Computed values

Q: What does DFT-r2SCAN give for the CaScSe$_2$(110) surface [P4/mmm] (8.4 Å thick film)?
A: The density of states within about 0.2 eV of the Fermi level is 0.345 states/eV per atom.

Q: What does DFT-r2SCAN give for a substitutional Bi impurity at the Zr site (Bi$_{Zr}$) (site 1 of 2) in Hf$_3$N$_8$TaZr$_4$ [R-3m] (substitution level 1/8)?
A: The substitution energy is 7.22 eV.

Q: What does DFT-r2SCAN give for a neutral Ca vacancy defect (Vac$_{Ca}$) in Ag$_4$Ca$_2$Ga$_3$Zn [P-4m2] (vs. pure elements, 30 atoms/cell)?
A: The formation energy is 3.08 eV.

Task: estimate the HISS result for a neutral H interstitial in CoPt4Ni3Si4 [Pm] (24-atom cell).
Answer: density of states within about 0.4 eV of the Fermi level 0.138 states/eV per atom

Q: What does DFT-HSE06 give for Hf substituting for La in LaMnNP [P4/nmm] (1 in 8)?
A: The density of states within about 0.4 eV of the Fermi level is 0.135 states/eV per atom, the spin polarisation near the Fermi level is 38.27 %, the net spin moment of the cell is 15.59 μB and the largest spin moment on one atom is 2.483 μB.

Task: estimate the DFT-HSE06 result for the Au$_4$LaMg$_2$Zn(11-20) surface [R-3m] (6.8 Å thick film).
Answer: density of states within about 0.2 eV of the Fermi level 0.521 states/eV per atom

Task: estimate the DFT-PBEsol result for the AgGe$_2$La$_2$Pd(11-20) surface [P-6m2] (8.8 Å thick film).
Answer: surface energy 1.27 J/m2

Q: What does DFT-r2SCAN give for a substitutional I impurity at the Te site (I$_{Te}$) in STeY$_2$ [R3m] (substitution level 1/13)?
A: The substitution energy is 1.25 eV.